DFT results

When rutile ZnF2 (+0.8% biaxial strain in the (001) plane) is calculated with PET-OMAD-S (machine-learned potential), the energy relative to the unstrained structure is 0.593 meV/atom and the average in-plane stress (tensile positive) is 1.004 GPa.

We ran GGA-PBEsol on a freestanding sheet of ordered TiS0.5Se1.5 (remark: doubtful) and found that its E_vac − E_CBM is 5.74 eV.

When RbLaAu4O8 [I-4] is calculated with GGA-PBEsol, the volume is 14.3 Å3/atom.

We ran MACE-MPA-0 (machine-learned potential) on GeSi5C5Sn [Cm] and found that its volume is 13.1 Å3/atom.